DFT results

ScInGa2N4 in R-3m, neutral Ga-on-In antisite, 32-atom cell, from the pure elements | r²SCAN | E_form -0.47 eV
AgCu8In3 in Cm, neutral In vacancy (next to 3 Ag, 12 Cu and 1 In), 36-atom cell | r2SCAN+D4 | electronic DOS in a window of about ±0.4 eV centered on the Fermi energy 0.345 states/eV per atom
CaMg2Au2 in P2/m, Pd_{Au}, substituted fraction x = 1/12 | PBEsol | substitution energy E_sub 0.03 eV
Ga4Al2AsSb5 (100) in C2, thickness t = 19.2 Å | HSE06 | calculated Eg^dir 1.133 eV
Hf2Ir2Co2InAl in P-4m2, Ni substituting for Co, 1 in 8 | PET-OMat-S (machine-learned potential) | substitution energy E_sub -0.11 eV
Ba3Ti2SnO9 in Cmm2 | SCAN0 | calculated widest band gap in the vicinity of the Fermi level 5.064 eV | calculated energy separation between the highest filled and lowest empty states 5.064 eV
MgSnPAs in Cc, (010) surface, 4.2 Å film | HSE06 | calculated Eg^dir 2.156 eV
Ag2SiAs2 in I-42d, (110) surface, 7.2 Å film | HSE06 | specific surface energy 0.48 J/m²
Cd5ZnS4Se2 in Cm | r²SCAN | a 21.66 angstrom | lattice constant b 4.141 angstrom | unit-cell parameter c 6.801 angstrom
Tb2Mo3Si4 (010) in P2_1/c, thickness t = 10.2 Å | PET-OMat-S (machine-learned potential) | specific surface energy 1.95 J/m²
Ca2RuIrSn4 in Amm2, Cu_{Ir}, substituted fraction x = 1/4 | PBEsol | substitution energy E_sub 0.73 eV
W2S3Te, V substituting for W (next to 5 S and 1 Te) in a sheet, 1 in 12 | HSE06+SOC | calculated widest band gap in the vicinity of the Fermi level 0.985 eV | calculated energy separation between the highest filled and lowest empty states 0.431 eV | total spin magnetic moment of the cell 1.012 μB | largest atomic spin magnetic moment 1.048 μB | magnitude of the largest atomic orbital magnetic moment 0.262 μB
TaNb2WC3 in R3m, neutral W-on-Ta antisite, 28-atom cell, from the pure elements | PBEsol | E_form 0.67 eV
HfPdSi in P21/m, neutral Hf vacancy (next to 5 Hf, 5 Pd and 5 Si), 36-atom cell, from the pure elements | MACE-MPA-0 (machine-learned potential) | E_form 3.27 eV
6R-tantalum(IV) selenide in R3m, Cu_{Ta} (site 1 of 2), substituted fraction x = 1/8 | rVV10 (remark: doubtful: the cells may differ in a second way, such as a distortion that only some of them made, so their differences needn't come from the stated change) | electronic DOS in a window of about ±0.4 eV centered on the Fermi energy 0.577 states/eV per atom
InGa5AsSb5 in P3m1, P_{Sb} (site 1 of 5), substituted fraction x = 1/20 | LDA (remark: doubtful: it includes the strain energy of another functional's geometry) | substitution energy E_sub -0.18 eV
YRu4P12 in Im-3 | r²SCAN | ΔEf -0.72 eV per atom
WRuB4 (11-20) in P-6m2, thickness t = 7.3 Å | r²SCAN | mean nearest-neighbour (NN) spacing 1.889 angstrom | vertical distance between the film's topmost and bottommost nuclei 5.628 angstrom | separation of the closest pair of atoms 1.678 angstrom
AgHg2AlSe4 (100) in I-42m, thickness t = 6.0 Å | PBEsol | ionization potential (IP) 5.89 eV
SnPt2O6, Vac_{O}⁰ (next to 3 Pt) in a sheet, 27-atom cell, chemical potentials of the pure elements | SevenNet-0 (machine-learned potential) | E_form 2.08 eV
AgCoCl3, Vac_{Cl}⁰ (site 1 of 3) in a sheet, 20-atom host supercell | HSE06 (remark: not the ground state; doubtful: the run may have ended in a false, metastable or unconverged electronic or spin state) | electron affinity 4.64 eV
Cs2SbOF5 (100) in I4mm, thickness t = 6.3 Å | r2SCAN+D3(BJ) | specific surface energy 0.19 J/m²
Pb3SSeTe (110) in P2_1/m, thickness t = 7.7 Å | WC | ionization potential (IP) 4.64 eV
LaRuCoB2 in I-4m2, (100) surface, 5.6 Å film | r2SCAN+rVV10 | specific surface energy 2.55 J/m²